Simulation summary

Task: estimate the r2SCAN+rVV10 result for CoRuTe6W in C2/m.
Answer: atomic volume 25.1 Å³ per atom